Calculated properties

Compound, Symmetry, Method, Field gradient Vzz (Ca) [×10²¹ V/m²], Field gradient's asymmetry (Ca), Quadrupole coupling size (Ca) [MHz], Highest NQR line (Ca) [MHz], Field gradient Vzz (Cl) [×10²¹ V/m²], Field gradient's asymmetry (Cl)
CaCo4(TeO3)4Cl2, C2/c, r2SCAN+U+rVV10, 3.41, 0.95, 3.36, 0.651, -5.12, 0.84